clean (001) surface of silicon with 2×1 periodicity, reaction Sb (adatom) + Si (top layer) → Sb (top layer) + Si (adatom) (incorporation of an adatom), surface supercell of 2.36 nm²
functional: r2SCAN+rVV10
mean length of the Sb atom's bonds to the host (as an adatom): 2.58 Å
mean length of the Sb atom's bonds to the host (in the top layer): 2.61 Å